Calculated properties

## triclinic C2H8ONI [P-1, No. 2]
r²SCAN+rVV10 results
number of electrons in occupied 2p states per C atom: 2.8
occupied C 2p band center relative to the valence band maximum: -6.00 eV
number of electrons in occupied 1s states per H atom: 0.6
occupied H 1s band center relative to the valence band maximum: -6.67 eV
number of electrons in occupied 2p states per O atom: 4.8
occupied O 2p band center relative to the valence band maximum: -4.49 eV

## triclinic CuC10N2H6Br6 [P-1, No. 2]
r²SCAN+rVV10 shifted to the HSE06 gap results
photon energy hν at the 1 per micron onset of direct absorption: 3.12 eV
calculated E_onset − Eg: 0.34 eV
photon energy hν at the 10 per micron onset of direct absorption: 3.87 eV
linear absorption coefficient (direct transitions, 589 nm): 0.00 per μm
ideal solar cell efficiency for a 0.5 μm thick absorber with direct absorption only: 2.8 %

## orthorhombic Co3 Ti2 Zr3 [Cmcm, No. 63]
DFT (r2SCAN) results
number of electrons in occupied 4d states per Zr atom: 3.2
zirconium 4d band centre (filled states only, Fermi level at zero): -1.92 eV
number of electrons in occupied 3d states per Ti atom: 2.9
titanium 3d band centre (filled states only, Fermi level at zero): -1.93 eV
number of electrons in occupied 3d states per Co atom: 7.9
cobalt 3d band centre (filled states only, Fermi level at zero): -2.17 eV

## triclinic Co1 F6 Fr1 [P-1, No. 2]
r²SCAN+U results
mean Bader basin volume V_Bader of Fr: 39.2 Å^3
mean Bader basin volume V_Bader of Co: 5.7 Å^3
mean Bader basin volume V_Bader of F: 15.1 Å^3

## Ni5Al2Si [Pbam]
DFT (r2SCAN) results
number of electrons in occupied 3d states per Ni atom: 8.9
nickel 3d band centre (filled states only, Fermi level at zero): -2.38 eV
number of electrons in occupied 3p states per Al atom: 2.4
aluminum 3p band centre (filled states only, Fermi level at zero): -4.66 eV
number of electrons in occupied 3p states per Si atom: 3.0
silicon 3p band centre (filled states only, Fermi level at zero): -5.12 eV

## HfCuP2 [P4/nmm]
DFT (r2SCAN) results
resistivity–mean free path product along the worst axis: 40.5 ×10⁻¹⁶ Ω m²

## trigonal Be2 H8 La1 Na1 [P-3, No. 147]
r²SCAN shifted to the HSE06 gap results
n(0): 1.87
high-frequency dielectric constant: 3.48
n at 589 nm: 1.93
Δn(λ → ∞): 0.035
double refraction for 589 nm light: 0.050
Abbe number Vd: 20

## Sc5Ga2Sb [I4/mcm]
DFT (r2SCAN) results
atomic volume: 21 Å^3/atom

## β-TiBr3 [P63/mcm, No. 193]
r²SCAN+U+rVV10 results
mean Bader effective charge QB of Ti: 1.77 e
mean Bader effective charge QB of Br: -0.59 e

## monoclinic C5H6O3 [P21/c, No. 14]
r²SCAN+rVV10 shifted to the HSE06 gap results
n(0): 1.60
high-frequency dielectric constant: 2.55
n at 589 nm: 1.61
Δn(λ → ∞): 0.132
double refraction for 589 nm light: 0.139
Abbe number Vd: 56

## orthorhombic C1 S1 Ti3 [Cmcm, No. 63]
DFT (r2SCAN) results
ħω_p: 2.90 eV
vF,rms: 3.02 ×10⁵ m/s
ρ0λ product: 19.1 ×10⁻¹⁶ Ω m²
minimum plasma frequency: 2.32 eV
maximum plasma frequency: 3.29 eV
ρ0λ along the best axis: 14.5 ×10⁻¹⁶ Ω m²

## rhombohedral Ba1 F6 Si1 [R-3m, No. 166]
DFT (r2SCAN) results
first-order pressure coefficient of the electronic gap: 108 meV/GPa
calculated V(dE_g/dV): -6.74 eV
calculated aV (lowest direct gap): -6.74 eV
bulk modulus: 62.3 GPa

## hexagonal Cr3 Fr1 Se3 [P63/m, No. 176]
DFT (r2SCAN) results
atomic volume: 27 Å^3/atom

## orthorhombic Cd1 Cs1 F6 Pd1 [Imma, No. 74]
DFT (r2SCAN) results
E_hull: 43 meV/atom
E_coh: 3.44 eV per atom
theoretical density: 4.77 g/cm³

## cubic Am1 Ba2 Na1 O6 [Fm-3m, No. 225]
DFT (r2SCAN) results
mean Bader effective charge QB of Na: 0.87 e
mean Bader effective charge QB of Ba: 1.63 e
mean Bader effective charge QB of Am: 2.50 e
mean Bader effective charge QB of O: -1.10 e

## tetragonal GeAs
DFT (r2SCAN) results
interband ε2 at 0.5 eV: 0.00
interband ε2 at 0.75 eV: 0.00
interband ε2 at 1 eV: 1.0
interband ε2 at 1.25 eV: 17
interband ε2 at 1.5 eV: 17
interband ε2 at 2 eV: 22